crystal, space group, system, functional, remark, result
AgIrS2, "R-3m, No. 166", -, HSE, -, calculated lowest direct bandgap 2.15 eV; calculated SOC-corrected band gap 1.86 eV
Nd2Au2Zn15, R-3m, (0001) surface, RPBE, "on the NdZn3 side of (0001), next to Nd and Zn", "dissociation barrier of adsorbed CO (RPBE) 1.54 eV; DFT-RPBE CO dissociation barrier starting from the gas-phase molecule 1.03 eV; E_ads(dissociated CO, adjacent fragments, RPBE) -0.50 eV; CO dissociation TS energy (RPBE) 1.028 eV"
Pb8ZrTi7O24, "Pm-3m, No. 221", -, HSE, -, calculated SOC-corrected band gap 2.77 eV; theoretical density 8.30 g/cm3; energy above the convex hull of competing phases 57 meV atom⁻¹
BaCuAs2O7, P21/c, -, r²SCAN, -, maximum magnetic moment on an individual atom 0.69 μ_B; μ_0M_s 0.00 T; energetic preference for ferromagnetism over the lowest-lying alternative ordering -3 meV per magnetic atom
Cs2Ba2(CO3)3, "I2_13, No. 199", -, r²SCAN+rVV10, -, hole polaron level depth (ε_pol − E_VBM) 1.87 eV; EST(h⁺) 0.825 eV
Cu8Ti15SbO40, "P1, No. 1", -, r²SCAN, the magnetic order is undecided, maximum magnetic moment on an individual atom 0.65 μ_B; μ_0M_s 0.09 T; magnitude of the spin polarisation P at the Fermi energy 99 %; energetic preference for ferromagnetism over the lowest-lying alternative ordering -1 meV per magnetic atom
Ag2HfTeO6, "R3, No. 146", -, r²SCAN, -, ΔHf -1.57 eV per atom
AgGe2Te3, "P-1, No. 2", -, HSE, -, calculated band gap 0.53 eV
Hf3Co2Au3, P4/mmm, -, r²SCAN, -, ΔHf -0.37 eV per atom
Lu2Pt, "Pnma, No. 62", (010) facet, r²SCAN, -, surface formation energy 1.31 J/m²
Cu2InS3, "Fdd2, No. 43", -, HSE, -, volume per atom 20.1 A^3/atom
Au5In, R32, -, r²SCAN, -, ΔHf -0.10 eV per atom
MnInO3, P63/mmc, -, r²SCAN, -, theoretical density 6.27 g/cm3; energy above the convex hull of competing phases -4 meV atom⁻¹; cohesion energy 4.80 eV per atom
Sr8Pd23NbO32, Imm2, -, r²SCAN, -, compression modulus 168 GPa
LiGeBO4, "I-4, No. 82", (100) facet, the study of adsorption in HSE06 (starting from r²SCAN's structures), -, ΔE_ads(OH) at the HSE06 level 1.13 eV
La2Pd2O5, P42/m, (121) surface, r²SCAN, -, surface formation energy 1.19 J/m²
Pd4In3, "R-3, No. 148", -, r²SCAN, -, shear elastic modulus 20 GPa; E 58 GPa
BaTl8, "I4/mmm, No. 139", (211) facet, r²SCAN+rVV10, -, surface formation energy 0.56 J/m²
KPtSn3, "I4mm, No. 107", -, r²SCAN, -, volume per atom 26.9 A^3/atom
Nb2N3, "Pnma, No. 62", -, r²SCAN, -, shear elastic modulus 146 GPa; E 381 GPa
NaNd(SeO4)2, P-1, -, HSE, 4f levels left out, calculated band gap 5.78 eV
Zr4CN3, "R-3m, No. 166", -, GGA-PBEsol, -, net magnetic moment μ 0.00 μB per atom
ordered HgTe0.25Se0.75, "Pmm2, No. 25", -, r²SCAN+rVV10, -, theoretical density 7.98 g/cm3; energy above the convex hull of competing phases 24 meV atom⁻¹; cohesion energy 1.90 eV per atom; density of states at the Fermi energy 0.01 per eV per atom
Mg2Pt2Ga, "Immm, No. 71", -, r²SCAN, -, theoretical density 9.76 g/cm3; energy above the convex hull of competing phases -2 meV atom⁻¹; cohesion energy 4.36 eV per atom; density of states at the Fermi energy 0.29 per eV per atom
NaCaLuF6, "P3, No. 143", (10-11) facet, r²SCAN, -, surface formation energy 0.74 J/m²
Nb4N5, I4/m, dilute Y solute, r²SCAN, -, ΔH_sol(Y on Nb site) -2.90 eV; enthalpy of solution of Y substituting for Nb at the solubility limit 1.53 eV; misfit volume of substitutional yttrium on the niobium sublattice 7.6 Å3; Y_Nb–vacancy binding energy 0.36 eV
BiMg2O2(AsO4), Cmcm, -, HSE, -, calculated band gap 4.85 eV
NbNi4As2, "P4_2/mnm, No. 136", -, r²SCAN, -, shear elastic modulus 68 GPa; E 184 GPa
beta-Nb2N, -, "(11-21) facet, another cut", r²SCAN, -, surface formation energy 2.38 J/m²
Sb4SiSe4, "P-3m1, No. 164", -, r²SCAN+rVV10, -, theoretical density 5.73 g/cm3; energy above the convex hull of competing phases 169 meV atom⁻¹; cohesion energy 3.08 eV per atom; density of states at the Fermi energy 0.01 per eV per atom
Sc4AgCd3, "P4/mmm, No. 123", -, r²SCAN, -, net magnetic moment μ 0.00 μB per atom
InMo3S3, "P6_3/m, No. 176", -, r²SCAN, -, ΔHf -0.61 eV per atom